Calculated properties

With r2SCAN+rVV10, we obtain for the orthorhombic LaRh(001)/post-perovskite CaPtO3(010) interface (remark: this method failed a lab check: work of separation) a work of separation of 4.59 J m⁻².
Calculations on rhombohedral NaScO2(10-14) with an ε-GaSe(0001) overlayer, fit 2 with r2SCAN+rVV10 with HSE06 band edges yield a hole barrier from GaSe into NaScO2 of 0.783 eV and an electron barrier from NaScO2 into GaSe of -3.22 eV.
Calculations on Pnma YAlO3(001) on Pnma CaMnO3(001) with r2SCAN+rVV10 yield a work of separation of 3.69 J m⁻², a shortest nearest-neighbor distance across the interface of 1.90 angstrom and an interface dipole (ID) of 0.213 eV.
Calculations on the CaMoO4(001)–Ni(111) interface with r2SCAN+rVV10 yield an interface spacing of 1.53 angstrom.